Calculated properties

Crystal & Symmetry & Case & Method & Remark & Result & experiment \\
\hline
Pd3In & Pm-3m & - & WC & - & DOS within ~0.4 eV of EF 0.773 states/eV per atom & - \\
Ag4Sn2Se5 & R-3m & - & SCAN+rVV10 & - & DOS within ~0.4 eV of EF 0.450 states/eV per atom & - \\
Sb3O4Cl & P2/c & Va(Cl)^0, 32-atom cell & RS-DDH & - & theoretical largest Eg near the Fermi energy 2.099 eV; theoretical energy separation between the highest filled and lowest empty states 1.325 eV; net spin magnetisation per cell 1 μB & - \\
Na2Ti6O13 & P-1 & Sb(Ti) (site 2 of 3), 1 in 12 & r²SCAN+D3(BJ)-ATM & - & theoretical largest Eg near the Fermi energy 3.456 eV; theoretical energy separation between the highest filled and lowest empty states 0.000 eV & undoped Na2Ti6O13 (C2/m): band gap 3.5 eV (powder) \\
Ni12ZnGe3 & Im-3m & - & PBEsol & - & magnetization M 0.10 μB/atom & - \\
ordered GaP0.625As0.375 & R3m & Va(P)^0 (site 4 of 5), 48-atom cell, from the pure elements & r²SCAN+D3(BJ) & - & formation enthalpy 3.99 eV & - \\
V2MoMn & F-43m & (110) surface, 10.4 Å film & r2SCAN & - & theoretical band gap 0.00 eV & - \\
IrO3 & R-3c & (11-20) surface, 7.2 Å film & vdW-DF2 & doubtful: it includes the strain energy of another functional's geometry & E_surf 1.06 J/m² & - \\
Ba2TaNbO6 & Fm-3m & Fe(Ta), 1 in 4 & optB88-vdW & doubtful & DOS within ~0.4 eV of EF 0.255 states/eV per atom; net spin magnetisation per cell 2.327 μB & - \\
Mg3Zn4O7 & C2 & O(i)^0, 28-atom cell, from the pure elements & HSE06 & doubtful: it includes the strain energy of another functional's geometry & formation enthalpy 1.79 eV & - \\
MoIr2 & Pnma & - & PBEsol & - & mean atomic volume 14.3 Å^3/atom & - \\
ZrSn2S2Se4 & C2/m & atomically thin sheet, 1 layer & HSE06+D3 & doubtful: differences from other cells or methods may come from unequal k-meshes, smearings or other settings & theoretical direct band gap 1.589 eV & - \\
PtS & P42/mmc & Ge substituting for S, 1 in 16 & PBEsol & doubtful: the moment doesn't fit the electron count, so bands are partly filled on this k-mesh & net spin magnetisation per cell 0.849 μB; maximum spin magnetic moment on a single atom 0.076 μB & - \\
CoPt4Ni & P4/mmm & (110) surface, 5.7 Å film & HSE06 & doubtful: it includes the strain energy of another functional's geometry & E_surf 2.12 J/m² & - \\
VTa4NbC6 & P-3m1 & Va(V)^0, 48-atom cell, from the pure elements & HSE06 & doubtful: it includes the strain energy of another functional's geometry & formation enthalpy 4.68 eV & - \\
Ba2Sn3O8 & C2/m & - & PBEsol & - & electron effective mass m* 0.37 m_0 & - \\
Ba4AgAuO6 & Cmcm & Cl(O) (site 3 of 3), 1 in 12 & r2SCAN & - & a 13.55 Å; b lattice parameter 5.927 Å; lattice constant c 11.45 Å; average distance from the dopant atom to the nearest neighboring atom 2.440 Å; volume change per atom 4.472 % & - \\
TaMnPt2 & P4/mmm & Va(Mn)^0, 32-atom cell, from the pure elements & PBEsol & - & formation enthalpy 1.81 eV & - \\
ordered Hg0.75Zn0.25Te & R3m & - & r2SCAN & - & ΔEf -0.27 eV atom⁻¹ & - \\
Rb4AuBr3 & Cmmm & Va(Rb)^0 (next to 1 Au and 5 Br), 32-atom cell & HLE16 & - & net spin magnetisation per cell 1.001 μB; maximum spin magnetic moment on a single atom 0.202 μB & - \\
Zr2TiS6 & C2/m & atomically thin sheet, 2 layers & r²SCAN-L & - & electron affinity 5.55 eV & - \\
CoCu3Al6 & P3m1 & - & r2SCAN & - & a 4.079 Å; lattice constant c 9.841 Å; density ρ 4.818 g/cm^3; mean nearest-neighbour distance 2.422 Å; minimum distance between any two atoms 2.381 Å & - \\
Au12Ge & Im-3 & Pd(Au), 1 in 24 & r2SCAN & - & a 7.734 Å; average distance from the dopant site to its 11 nearest neighbors 2.856 Å; volume change per atom -0.547 % & - \\
Ta5VCN5 & P3m1 & neutral Ta vacancy (site 2 of 5), 48-atom cell & HSE06 & - & DOS within ~0.4 eV of EF 0.197 states/eV per atom & - \\
Hf2MnNi9 & P4/mmm & - & PBEsol & - & DOS within ~0.4 eV of EF 0.741 states/eV per atom; near-EF spin polarization 19.60 %; maximum spin magnetic moment on a single atom 3.291 μB & - \\
TaW2Mo & F-43m & (110) surface, 9.0 Å film & HISS+SOC & doubtful & DOS within ~0.2 eV of EF 0.460 states/eV per atom & - \\
LaIrAuAl5 & Imm2 & (010) surface, 11.0 Å film & mTASK & - & DOS within ~0.2 eV of EF 0.304 states/eV per atom & - \\
BaIrO5 & P-1 & - & HSE12s & - & theoretical band gap 0.00 eV & - \\
ThOHCl & R-3m & neutral Cl vacancy, 32-atom cell & r²SCAN+D3(BJ) & - & net spin magnetisation per cell 1 μB; maximum spin magnetic moment on a single atom 0.054 μB & - \\
ordered Mg0.5Zn0.5S & Cm & - & PBEsol & - & bulk modulus 68 GPa & - \\
beta-TaNO & P21/c & Re substituting for Ta, 1 in 8 & DSH & - & theoretical largest Eg near the Fermi energy 2.150 eV; theoretical energy separation between the highest filled and lowest empty states 2.150 eV; net spin magnetisation per cell 2 μB; maximum spin magnetic moment on a single atom 1.669 μB & undoped TaNO (P21/c): band gap 2.4 eV (powder, metal-loaded photocatalyst) \\
Pd2AuBi & Fm-3m & (110) surface, 9.3 Å film & HSE06 & - & work function 4.65 eV & - \\